When Nb on Zr's site next to Si on Zr's site in monoclinic ZrO2 [P21/c] (charge 0, spin 1/2, about C1 symmetry) is calculated with PBEsol on HSE06 geometries, the net spin magnetization summed over all Nb sites is 0.63 electrons, the net spin magnetization summed over all O sites is 0.23 electrons, the net spin magnetization summed over all Si sites is 0.00 electrons and the net spin magnetization summed over all Zr sites is 0.14 electrons.